DFT results

At the transition-state theory on optB88-vdW//r2SCAN+rVV10 level, the reaction O-H* + Hf(NMe2)4 → O-Hf(NMe2)3* + HNMe2 (Hf(NMe2)4 = tetrakis(dimethylamido)hafnium) on hexagonal La2O3(0001) surface with a hydroxyl density of 10.0 OH/nm² (1.20 nm² cell, gas at 10 Pa) (remark: r2SCAN+rVV10 missed its lab check on sticking probabilities; a lower path may exist; includes a rearrangement of the surface; other bonds change too; the slab has a lower form; the surface has many forms, and lower ones may exist) shows an Arrhenius activation energy of the reaction from the adsorbed state at 250 °C of 0.12 eV and a log10 of the surface reaction rate constant relative to the adsorbed state, k in s⁻¹, T = 250 °C of 11.8. According to transition-state theory on rev-vdW-DF2//r2SCAN+rVV10, the reaction Mo(CO)6 → Mo(CO)5* + CO* at a full inhibitor layer of ethanethiol (bound by EtSH → C2H5S* + ½ H2; 5.0 per nm²) on bare TiN(100) (1.78 nm² cell, gas at 10 Pa) (remark: not checked against measurements; its electronic state is in doubt; with estimated vibrations) has a log10 of the surface reaction rate constant relative to the adsorbed state, k in s⁻¹, T = 250 °C of -11.2. According to transition-state theory on optB88-vdW//r2SCAN+rVV10, AlCl3 adsorbed on a full inhibitor layer of (dimethylamino)trimethylsilane (bound by SiMe3(NMe2) → SiC5H14N* + ½ H2; 2.0 per nm²) on bare Mo(110) slab (1.54 nm² cell, gas at 10 Pa) (remark: not checked against measurements; the inhibitors move aside, over an unknown barrier; with estimated vibrations) has a log10 θ_mol,eq (fractional, non-reactive) at 250 °C of 0.0. According to transition-state theory on optB88-vdW//r2SCAN+rVV10, H2 adsorbed on a full inhibitor layer of butanoic acid (bound by nPrCOOH + OH* → C4H7O2* + H2O; 3.4 per nm²) on a-SiO2 (4.1 OH/nm²) (1.45 nm² cell, gas at 10 Pa) (remark: r2SCAN+rVV10 missed its lab check on layers' densities and losses; one patch of a glass that a learned potential made; the slab has a lower form) has a log10 θ_mol,eq (fractional, non-reactive) at 250 °C of -6.8. At the transition-state theory on r2SCAN+rVV10 level, the reaction O-H* + TiCl4 → O-TiCl3* + HCl at a full inhibitor layer of acetylacetone (enol) (bound by Hacac + OH* → C5H7O2* + H2O; 2.0 per nm²) on a-TiO2 (4.1 OH/nm²) (1.46 nm² cell, gas at 10 Pa) (remark: not checked against measurements; from a constrained structure, not a true saddle; one patch of a glass that a learned potential made; the products lie above the transition state; with estimated vibrations) shows a log₁₀ of the net reaction rate per surface site (s⁻¹) at 150 °C, side reactions ignored of 4.2, a log₁₀ of the net reaction rate per surface site (s⁻¹) at 250 °C, side reactions ignored of 4.2 and a log₁₀ of the net reaction rate per surface site (s⁻¹) at 350 °C, side reactions ignored of 4.0. At the optB88-vdW//r2SCAN+rVV10 level, the reaction [C6H6N]* + GaCl3 → Cl* + [C6H6N]GaCl2 at a full inhibitor layer of aniline (bound by aniline + OH* → C6H6N* + H2O; 4.2 per nm²), less one molecule per cell, on a-HfO2 (6.7 OH/nm²) (1.19 nm² cell) (remark: not checked against measurements; from a constrained structure, not a true saddle; one patch of a glass that a learned potential made) shows a TS energy relative to separated reactants of -0.65 eV and a barrier height measured from the adsorbed state of 0.54 eV. At the rev-vdW-DF2//r2SCAN+rVV10 level, tetrakis(dimethylamido)zirconium adsorbed on a full inhibitor layer of aniline (bound by aniline → C6H6N* + ½ H2; 2.7 per nm²) on bare W(110) slab (1.48 nm² cell) (remark: not checked against measurements) shows an adsorption energy for molecular (undissociated) adsorption, negative if favourable of -0.85 eV. At the rev-vdW-DF2//r2SCAN+rVV10 level, the reaction NiCp2 → C10H9Ni* + H* (by C-H scission; NiCp2 = bis(cyclopentadienyl)nickel) at a full inhibitor layer of aniline (bound by aniline → C6H6N* + ½ H2; 5.4 per nm²), less one molecule per cell, on bare Cu(111) (1.48 nm² cell) (remark: not checked against measurements) shows a TS energy relative to separated reactants of 2.46 eV, a barrier height measured from the adsorbed state of 2.98 eV, a transition-state energy difference between the inhibited and uninhibited surfaces (inhibited − uninhibited, each at its best site) of 2.34 eV and a ΔE_rxn (separated reactants → adsorbed products) of 2.00 eV. At the optB88-vdW//r2SCAN+rVV10 level, the reaction N-H* + MoCp2H2 → N-MoH(C5H5)2* + H2 (MoCp2H2 = bis(cyclopentadienyl)dihydridomolybdenum) at a full inhibitor layer of acetic acid (bound by AcOH + NH2* → C2H3O2* + NH3; 4.3 per nm²) on amorphous Si3N4 with surface densities of 4.3 NH2 and 4.3 NH per nm² (1.16 nm² cell) (remark: not checked against measurements; its edge-sharing tetrahedra may be unusually reactive; one patch of a glass that a learned potential made; the slab has a lower form) shows a ΔE_rxn (separated reactants → adsorbed products) of 0.78 eV. According to rev-vdW-DF2//r2SCAN+rVV10, the reaction Hf(MeCp)2Me2 → Hf(MeCp)2Me* + Me* (Hf(MeCp)2Me2 = dimethylbis(methylcyclopentadienyl)hafnium) on OH-terminated a-MoO3 (4.1 OH/nm²) as a model for molybdenum native oxide (1.46 nm² cell) (remark: not checked against measurements; one patch of a glass that a learned potential made) has a ΔE_rxn (separated reactants → adsorbed products) of -1.60 eV. At the transition-state theory on optB88-vdW//r2SCAN+rVV10 level, the reaction O-H* + MoO2(acac)2 → O-MoO2(acac)* + Hacac (MoO2(acac)2 = bis(acetylacetonato)dioxomolybdenum) at a full inhibitor layer of acetic acid (bound by AcOH + OH* → C2H3O2* + H2O; 5.4 per nm²) on a-Al2O3 (7.2 OH/nm²) (1.11 nm² cell, gas at 10 Pa) (remark: not checked against measurements; crowded by its periodic images; one patch of a glass that a learned potential made; the inhibitors move aside, over an unknown barrier; the reference layer relaxed to a lower form; the slab has a lower form; with estimated vibrations) shows a log₁₀ of the net reaction rate per surface site (s⁻¹) at 150 °C, side reactions ignored of -22.4, a log₁₀ of the net reaction rate per surface site (s⁻¹) at 250 °C, side reactions ignored of -19.0 and a log₁₀ of the net reaction rate per surface site (s⁻¹) at 350 °C, side reactions ignored of -16.7. At the transition-state theory on r2SCAN+rVV10 level, the reaction Ru(acac)3 → Ru(acac)2* + acac* (Ru(acac)3 = tris(acetylacetonato)ruthenium) at a full inhibitor layer of bis(dimethylamino)dimethylsilane (bound by SiMe2(NMe2)2 → SiC6H17N2* + ½ H2; 1.9 per nm²), less one molecule per cell, on bare Ru(0001) slab (1.57 nm² cell, gas at 10 Pa) (remark: not checked against measurements; from a constrained structure, not a true saddle; the product can fall back, so it assumes a further step that takes 1 s; the top may be a constrained point on the way into the layer; with estimated vibrations) shows a log₁₀ of the net reaction rate per surface site (s⁻¹) at 150 °C, side reactions ignored of -4.2, a log₁₀ of the net reaction rate per surface site (s⁻¹) at 250 °C, side reactions ignored of -4.8 and a log₁₀ of the net reaction rate per surface site (s⁻¹) at 350 °C, side reactions ignored of -6.1. According to r2SCAN+rVV10, the reaction O-H* + Mo(NtBu)2(NMe2)2 → O-Mo(NtBu)2(NMe2)* + HNMe2 (Mo(NtBu)2(NMe2)2 = bis(tert-butylimido)bis(dimethylamido)molybdenum) on wurtzite CoO(0001) with 5.7 bridging OH per nm² (a model of native cobalt oxide) (1.40 nm² cell) (remark: not checked against measurements) has a ΔE_rxn (separated reactants → adsorbed products) of -2.53 eV, a ΔE_r for non-interacting reactants going to non-interacting products of -1.60 eV and a desorption energy E_des of the gas-phase product of 0.93 eV.